DFT results

[r2SCAN+rVV10] NaCuHgSnSSe3 in P1 (remark: doubtful: it includes the strain energy of another functional's geometry): energy relative to the composition-weighted average of Na2HgSnSSe3 and Cu2HgSnSSe3 in their Cm forms = 13.57 meV/atom